First-principles data

In2ScAlN4 (Cm) | PET-MAD-S 1.6 (machine-learned potential) | bulk modulus 153 GPa
GeSnI4, sheet, +0.75% biaxial strain in its plane | PBEsol+D3 | electron affinity 3.9 eV
C (R$\bar{3}$m), -1.6% biaxial strain in the (0001) plane | GFN1-xTB (tight binding) (remark: without LO-TO splitting) | highest zone-center phonon 1608 cm⁻¹; vs lab value: unstrained C (diamond, Fd-3m): highest zone-centre phonon = 1332.3 cm⁻¹ (triply degenerate, only first-order mode, Raman)
Ni$_2$SiO$_4$ spinel, spins alternating (001) planes | LDA (remark: doubtful: it includes the strain energy of another functional's geometry) | energy relative to the ferromagnetic start 30.10 meV per Ni atom
In2Al2SbPAs2 (P1), P1 order with 56% unlike pairs | r2SCAN+D3(BJ) (remark: doubtful: it includes the strain energy of another functional's geometry) | energy relative to the Pm order 2.724 meV/atom
TlAuP$_2$ (R3m) | PBE+D4 | lowest optical phonon at the zone centre (negative if imaginary) 28.40 cm⁻¹
BaVSe$_3$ (P6$_3$/mmc), no spin | optB88-vdW | calculated band gap 0.0 eV
Fe$_3$PdNi$_2$ (C2/m), -1% biaxial strain in the (001) plane | GGA-PBEsol | magnetic moment 1.6 μB per atom
W$_6$PtAg (Pm$\bar{3}$) | GGA-PBE | density of states within about 0.2 eV of the Fermi level 0.843 states/eV per atom
RbLiTa2O6 (Fm-3m), at 2.5 GPa | PET-OMat-S (machine-learned potential) (remark: without LO-TO splitting) | highest zone-center phonon 926 cm⁻¹
RuCoPdNi (Pmmm), -1.5% biaxial strain in the (001) plane | PET-OMat-S (machine-learned potential) | volume 13 Å³ per atom
InGa$_5$P$_5$As (P3m1), +1% uniaxial strain along [0001] | GGA-PBE (remark: doubtful) | static dielectric constant 14
ordered WSe$_{1.5}$Te$_{0.5}$, nanosheet, +3% uniaxial strain in its plane, at right angles to a shortest lattice vector | HSE06@PBE | calculated band gap 1.9 eV
ZrSnGeSi$_3$N$_8$ (R3m), +2.4% uniaxial strain along [0001], other dimensions held | PBE0@PBE | calculated band gap 2.6 eV
niobium tungsten rhenium sulfide (NbW2ReS8) (Pmm2, #25), -1.6% biaxial strain in the (010) plane | GFN1-xTB (tight binding) (remark: doubtful: it relaxed to a cell whose proportions differ from the given one's by over 8%) | volume 16 Å³ per atom
K$_3$MoF$_6$ (Fm$\bar{3}$m), at 15 GPa | HSE06@PBE | largest spin moment on one atom 2.419 μB
TiSn2SiO8 (P3m1) | r²SCAN | electron effective mass 0.76 electron masses
MnFeBr$_6$ (R3) | GGA-PBEsol (remark: doubtful: it includes the strain energy of another functional's geometry) | formation energy -0.7 eV per atom
SrTiZn$_6$Ge$_3$ (P$\bar{6}$) | GGA-PBEsol | formation energy -0.2 eV per atom
Sr$_5$OSe$_4$ (I4/mmm) | MACE-MPA-0 (machine-learned potential) (remark: without LO-TO splitting) | highest zone-center phonon 356 cm⁻¹
WP (P$\bar{6}$m2), at 2.5 GPa | GGA-PBEsol | lattice constant a 3.201 Å | lattice constant c 3.190 Å | density 12.60 g/cm³ | mean distance to the nearest neighbour 2.441 Å | mean distance from the W site to its 6 nearest neighbours 2.441 Å; vs lab value: WP (MnP-type, Pnma) at ambient pressure: density = 12.3 g/cm³
ordered PbHf$_{0.5}$Ti$_{0.5}$O$_3$ (R3m) | GGA-PBEsol | electron effective mass 1.14 electron masses
ordered Sn$_{0.25}$Ge$_{0.5}$Si$_{0.25}$O$_2$ (Pm) | PBE+D3 | electron effective mass 0.24 electron masses
ordered Zr$_{0.5}$Ti$_{0.5}$O$_2$ (C2/m), -0.75% biaxial strain in the (010) plane | r²SCAN | energy relative to the unstrained cell 1.616 meV/atom | mean in-plane stress, positive in tension -2.618 GPa
ordered Ga$_{0.5}$Al$_{2.5}$N$_2$As (P3m1), +1.5% biaxial strain in the (0001) plane | GGA-PBE | strain normal to the (0001) plane -0.952 %
ordered In$_{0.25}$Ga$_{0.75}$As (Cc) | SevenNet-0+D3(BJ) (machine-learned potential) | energy relative to the Cm order with 42% unlike pairs -2.170 meV/atom
NaMgF3 (Pnma), +1.5% uniaxial strain along [100] | GGA-PBEsol | energy relative to the unstrained cell 0.696 meV/atom | uniaxial stress, positive in tension 1.661 GPa
β-Ga$_2$O$_3$ (C2/m), +1% biaxial strain in the (100) plane | GGA-PBEsol | longest distance from Ga to its first shell of neighbours 2.097 Å | strain normal to the (100) plane -1.240 %
W$_3$VS$_4$Te$_4$ (Pm) | PBE+D3(BJ) | formation energy -0.5 eV per atom
K$_3$SbTe$_4$ (I$\bar{4}$3m) | GGA-PBEsol (remark: without LO-TO splitting) | highest zone-center phonon 183 cm⁻¹
ZrSnS$_4$, nanosheet | GGA-PBEsol | lattice constant a 3.630 Å | lattice constant b 6.377 Å | mean distance to the nearest neighbour 2.547 Å | height between the outermost atoms 2.931 Å | shortest distance from Zr to its first shell of neighbours 2.545 Å | longest distance from Zr to its first shell of neighbours 2.607 Å
PtNiGeSi (P2$_1$/m), +6.75% shear strain between [001] and [010] | GGA-PBE | mean distance to the nearest neighbour 2.383 Å | shortest distance from Ni to its first shell of neighbours 2.356 Å | longest distance from Ni to its first shell of neighbours 2.775 Å